Computed values

H interstitial in amorphous In-Zn-O (In:Zn = 1:2) (charge state 0, H–Zn bonds 1.74 and 1.79 Å, H–In bond 2.30 Å, shortest H–O distance 2.24 Å) was studied in r2SCAN (remark: a learned potential made the glass), where its H Bader charge equals -0.19 e.

an O vacancy occupied by a single H atom in amorphous In-Ga-Zn-O (In:Ga:Zn = 5:1:6) (charge state 0, H–Zn bonds 1.75 and 1.87 Å, H–In bond 2.24 Å, shortest H–O distance 2.48 Å) was studied in r2SCAN (remark: a learned potential made the glass), where its H Bader charge equals -0.40 e.